Calculated properties

* the reaction HCOOH* → COOH* + H* on Ru(0001) precovered with 3.1 Me-amd per nm², 1.59 nm² cell, Me-amd: N,N'-dimethylacetamidinate: harmonic transition-state theory on RPBE//rev-vdW-DF2 (remark: the reactant is unbound in this method, so this means little) 200 °C forward rate constant, log10(k/s⁻¹) 3.6, 300 °C forward rate constant, log10(k/s⁻¹) 5.0, 400 °C forward rate constant, log10(k/s⁻¹) 6.0
* reaction Al(N(CH3)2)2(Me-amd)* → Al(N(CH3)2)2* + Me-amd* on Al-terminated NiAl(100), Me-amd: N,N'-dimethylacetamidinate: harmonic transition-state theory on optB88-vdW//rev-vdW-DF2 (remark: the same calculation in rev-vdW-DF2 missed its lab check on barriers; the barrier may be far too high, as the path may not begin at the reactant's lowest pose) 200 °C forward rate constant, log10(k/s⁻¹) 6.2, 300 °C forward rate constant, log10(k/s⁻¹) 7.4, 400 °C forward rate constant, log10(k/s⁻¹) 8.3, log10 of the reverse rate constant in s⁻¹ at 300 °C, per site at unit coverages 5.3, log₁₀ of the surface reaction probability per collision from the gas phase at 300 °C 0.0
* reaction Hf(HCl)Cp(NH)Cl* → HfCp(NH)Cl* + HCl* on Hf/N-terminated HfN(100): harmonic transition-state theory on rev-vdW-DF2 (remark: this method missed its lab check on barriers; only an estimate, as no saddle converged; a reactant or product has no intact minimum) 200 °C forward rate constant, log10(k/s⁻¹) 10.9, 300 °C forward rate constant, log10(k/s⁻¹) 11.1, 400 °C forward rate constant, log10(k/s⁻¹) 11.3
* decomposition of chemisorbed or physisorbed HN(CH$_{3}$)$_{2}$ to surface-bound N(CH$_{3}$)$_{2}$ and H on Al/Ru-terminated RuAl(110): harmonic transition-state theory on r2SCAN+rVV10//rev-vdW-DF2 (remark: the same calculation in rev-vdW-DF2 missed its lab check on barriers; the slab's lower magnetic state isn't used) 200 °C forward rate constant, log10(k/s⁻¹) 3.4, 300 °C forward rate constant, log10(k/s⁻¹) 5.2, 400 °C forward rate constant, log10(k/s⁻¹) 6.5, log10 of the reverse rate constant in s⁻¹ at 300 °C, per site at unit coverages 3.3, log₁₀ of the surface reaction probability per collision from the gas phase at 300 °C -0.3
* surface reaction of adsorbed Zr(CH$_{3}$)I$_{3}$ with adsorbed H, giving adsorbed ZrI$_{3}$ and CH$_{4}$, on the Al-terminated (110) face of D0₂₃-type ZrAl$_{3}$: harmonic transition-state theory on r2SCAN+rVV10//rev-vdW-DF2 (remark: the same calculation in rev-vdW-DF2 missed its lab check on barriers) log10(k$_{f}$/s⁻¹) at 200 °C, per site at unit coverages 3.1, log10(k$_{f}$/s⁻¹) at 300 °C, per site at unit coverages 4.9, log10(k$_{f}$/s⁻¹) at 400 °C, per site at unit coverages 6.2, log10 of the reverse rate constant in s⁻¹ at 300 °C, per site at unit coverages 4.6
* reaction Rh(CH$_{2}$CHCH$_{2}$)(CO)$_{2}$* → Rh(CH$_{2}$CHCH$_{2}$)(CO)* + CO* on Al/Rh-terminated RhAl(110) precovered with 4.0 Al(CH$_{3}$) per nm², supercell area of 1.01 nm²: harmonic transition-state theory on r2SCAN+rVV10//rev-vdW-DF2 (remark: the same calculation in rev-vdW-DF2 missed its lab check on clean surfaces' barriers; an adsorbed state may be short-lived) 200 °C forward rate constant, log10(k/s⁻¹) 11.3, 300 °C forward rate constant, log10(k/s⁻¹) 11.6, 400 °C forward rate constant, log10(k/s⁻¹) 11.8
* the reaction Co(CH3C(O)CC(CH3)O)(acac)2* → Co(acac)2* + CH3C(O)CC(CH3)O* on Co/Si-terminated CoSi2(110), acac: acetylacetonate: harmonic transition-state theory on optB88-vdW//rev-vdW-DF2 (remark: the same calculation in rev-vdW-DF2 missed its lab check on barriers; the barrier may be too low, as DFT didn't follow the whole path; the saddle is mainly another motion than the bond's breaking) 200 °C forward rate constant, log10(k/s⁻¹) 11.1, 300 °C forward rate constant, log10(k/s⁻¹) 11.4, 400 °C forward rate constant, log10(k/s⁻¹) 11.6
* dissociation of adsorbed HCOOH into adsorbed HCOO and H on CO-precovered Mo(321) (9.0 CO per nm²), supercell area of 1.11 nm²: harmonic transition-state theory on rev-vdW-DF2 (remark: this method missed its lab check on clean surfaces' barriers; the surface itself rearranges; the layer has a lower arrangement that the search missed; the search may have missed a lower arrangement of the layer) 200 °C forward rate constant, log10(k/s⁻¹) 6.0, 300 °C forward rate constant, log10(k/s⁻¹) 7.2, 400 °C forward rate constant, log10(k/s⁻¹) 8.1